Calculated properties

InAs (F-43m) with P replacing 1.56% of the As atoms (2.8×10²⁰ cm⁻³), periodically arranged neutral impurities, cell dimensions from r2SCAN+rVV10 for the undoped crystal, no spin-orbit interaction / LAK on r2SCAN geometries (remark: not checked against measurements) / host-band free-carrier density normalised to the dopant density: 0.00
adsorbed Al(CH3)2Cl on θ-CuAl2(101) with mixed Al/Cu termination / rev-vdW-DF2 (remark: this method missed its lab check) / Ead (negative = bound): -1.25 eV / E_form using solid Al and CH4, HCl and H2 gases as references: -1.10 eV
gas-phase dissociative electron attachment e⁻ + SnMe3(GeH3) → SnMe3 + GeH3⁻ / CCSD(T)//ωB97X-D3(BJ) (remark: not checked against measurements) / thermochemical reaction threshold ΔE(0 K): 1.22 eV
amorphous indium gallium oxide with an atomic In:Ga ratio of 1:2, O atom (bonded to 3 Ga at 1.85 to 1.96 Å), quenched structure 8, no defects / HSE06 on r2SCAN geometries (remark: such values missed their lab check; a learned potential made the glass) / nuclear quadrupole coupling constant C_Q of ¹⁷O: 5.61 MHz
3C polytype of SiC (F-43m) with thallium substituting for 3.12% of the carbon at a dopant density of 1.5×10²¹ cm⁻³, neutral dopants in a periodic supercell, undoped r2SCAN lattice parameters, without SOC / r2SCAN (remark: not checked against measurements) / host-core-aligned shift of the valence band maximum (VBM) with doping: -0.279 eV / VBM spectral weight: 80 % / VBM weight on Tl: 1.7 % / spin splitting at the top of the valence band (E_minority − E_majority): 0.023 eV
Sc at the coincidence interface of Cu(111) with Ru(0001), one solute atom per 0.72 nm², matched at 13:12 surface cells, rotated by 16.1°, Ru strained by -2.7% and -2.7% / r2SCAN (remark: this method missed its lab check; an idealized interface, with no sites tried inside the Ru; the conductor would break within itself first) / change in ideal work of separation per segregant atom, Rice-Wang thermodynamic model, segregant on the Ru fracture surface (negative if embrittling): -0.38 eV / Δ(2γ_int), solute on the Ru fracture surface: -0.08 J/m^2
gallium nitride, complex formed by a Ga monovacancy and Mg substituting for Ga, net magnetization 2 μB (q = 0), 3 μB (q = -1), metastable geometry for q = 0 / HISS (remark: may be a broken-symmetry spin state; the spin is unsure) / ΔQ (0/-1): 1.92 amu^½ Å / maximum atomic displacement between charge states 0 and -1: 0.16 Å
(101)-oriented α-cristobalite SiO2 with 4.9 × 10¹⁴ surface Cl atoms/cm², O atom (in O3; bonded to 2 O) of reacted O3 (turned into ClO3 (with Cl from the slab, on Si)), coverage 0.61 × 10¹⁴ cm⁻² / r2SCAN on r2SCAN+rVV10 geometries (remark: other products may be lower) / ground-state partial charge on O from Bader analysis: 0.04 e
H-passivated InN(0001), except at the reaction site, reaction B(C2H5)3(g) + NH2* → NH(B(C2H5)2)* + C2H6(g) (exchange with a surface group; the two bonds swap partners) at a surface In atom, fractional H surface coverage 0.75, In-H at a neighbouring site, slab supercell with 1.30 nm² surface area per side / transition-state theory on RPBE//r2SCAN+rVV10 (remark: not checked against measurements; the surface rearranged as it relaxed) / log10(k/s⁻¹) from an intermediate at 400 °C: 3.7 / log10(k/s⁻¹) from an intermediate at 550 °C: 5.4 / log10(k/s⁻¹) from an intermediate at 700 °C: 6.6
O interstitial near the amorphous La2O3/amorphous SiO2 interface, charge-dependent bonding (+2: 4 La + 1 O, -2: 4 La), 3.2 Å within a-La2O3 from interface 1 / HSE06 (remark: one site in one model; the defect moves or rebonds away from this site) / total spin magnetic moment (q = +1): 1 Bohr magnetons / shortest bond length of the O atom, to La, charge state +1: 2.374 Å / net atomic charge on the O atom from IAO population analysis, charge state +1: -0.61 e / largest Hirshfeld atomic magnetic moment, on O, in charge state +1: 0.48 Bohr magnetons
the reaction Ru(cymene)(chd)* → Ru(cyclo[CH2CHCHCHCHCH])(cymene)* + H* on Ru(10-15) precovered with 5.9 NH per nm², 1.69 nm² cell, chd: 1,3-cyclohexadiene, cymene: p-cymene / r2SCAN+rVV10//rev-vdW-DF2 (remark: the same calculation in rev-vdW-DF2 missed its lab check on clean surfaces' barriers; the layer rearranges into a higher form than its reference, and a lower one may exist; an adsorbate's ring lies on the surface, and has nearly left its metal; an adsorbed state may be short-lived; the search may have missed a lower arrangement of the layer) / activation barrier relative to the adsorbed reactant: 0.33 eV
Bi diffusion along the Rh(111)/O-terminated α-quartz SiO2(0001) coincidence interface, 13:4 heterointerface supercell, azimuthal angle 13.9°, misfit strain of -1.5% and -1.5% accommodated in SiO2 / r2SCAN (remark: this method missed its lab check; an idealized interface) / relative stability of substitutional Bi (energy above the lowest-energy Bi state there): 0.06 eV / energy of substitutional Bi paired with an Rh-site vacancy, relative to the lowest-energy Bi state there: 0.00 eV
theta-aluminum oxide, diffusion of the Zn_Al-V_Al complex, path: the lowest for long-range travel along one line, charge -4 / r2SCAN (remark: the pair may not be bound; a rival form or path lies close; not checked against measurements) / migration barrier at a hydrostatic volumetric strain of -1.5%: 2.461 eV / migration barrier at a hydrostatic volumetric strain of +1.5%: 2.002 eV / Em at -2% biaxial (001) in-plane strain: 2.799 eV / Em at +2% biaxial (001) in-plane strain: 1.655 eV / hopping barrier at ε = -1% under uniaxial stress σ ∥ [100]: 2.185 eV / hopping barrier at ε = +1% under uniaxial stress σ ∥ [100]: 2.265 eV
hexagonal lanthana, vanadium substituting for La, charge +1, spin 1/2, about Cs symmetry, nucleus: O with 1 V at 1.77 Å and 3 La at 2.61 to 2.72 Å, 1.77 Å from the atom with the most spin, mean of 2 alike / DD-PBE0 on HSE06 geometries / Fermi contact hyperfine coupling a_iso of ¹⁷O: 4.17 MHz / anisotropic part b of the ¹⁷O hyperfine interaction (A∥ = a_iso + 2b): -2.72 MHz / ¹⁷O quadrupolar coupling constant CQ: 0.90 MHz / spin density integrated over the atom's Voronoi cell: -0.015 electrons
amorphous In-Ga oxide (In:Ga = 2:1), In atom (bonded to 7 O at 2.12 to 2.52 Å), defect-free, quenched sample 4 / r2SCAN (remark: such values missed their lab check, which had only other elements; a learned potential made the glass) / C_Q (e²qQ/h) of ¹¹⁵In: 284 MHz / asymmetry ηQ of the quadrupole coupling tensor: 0.43
wurtzite GaN with Zn on 12.5% of the cation sites and Ge on 12.5% of the cation sites, stress-free, one quasi-random Ga36Zn6Ge6N48 cell / LDA (remark: the same calculation in r2SCAN+rVV10 missed its lab check) / basal-plane high-frequency permittivity ε∞,11, 3 ∥ c: 5.94 / high-frequency relative permittivity ε∞ along c: 6.17